Simulation summary

Mo3Mn (space group Pm-3n, #223), double counting: fixed, bands: r2scan, kelvin: 600 by r²SCAN+DMFT at 600 K with a fixed double counting -> magnetic-ion contribution to the states at the poorer edge of the DMFT gap (0 if there is no gap or a wide band sets it) 0.00 %
A15 Mo3Si by r²SCAN+DMFT at 600 K with a fixed double counting -> magnetic-ion contribution to the states at the poorer edge of the DMFT gap (0 if there is no gap or a wide band sets it) 0.00 %
ScTaMn4 (space group R3m, #160), double counting: fixed, bands: pbesol, kelvin: 600 by PBEsol+DMFT at 600 K with a fixed double counting -> magnetic-ion contribution to the states at the poorer edge of the DMFT gap (0 if there is no gap or a wide band sets it) 0.00 %
FeNiSbAs (space group P21/m, #11), double counting: fixed, bands: r2scan, kelvin: 600 by r²SCAN+DMFT at 600 K with a fixed double counting -> magnetic-ion contribution to the states at the poorer edge of the DMFT gap (0 if there is no gap or a wide band sets it) 0.00 %